Calculated properties

When the etch step (*O)2Si(OH)2 + HF(g) → (*O)2SiF(OH) + H2O(g) (HF replacing OH, with a neighbouring group of the surface as the proton's relay) on a-SiO2 surface, OH coverage 4.1 nm⁻² (Si site with initial Si–O bond lengths of 1.60, 1.63, 1.64 and 1.64 Å, cell area 1.45 nm²) is calculated with HSE06-D3(BJ)//r2SCAN+rVV10 (remark: not checked against measurements; a better way to the gas may need less; one patch of a glass that a learned potential made; one site of one small amorphous model; the surface is metastable, as it has a lower form), the desorption energy of the gaseous reaction product is 0.16 eV.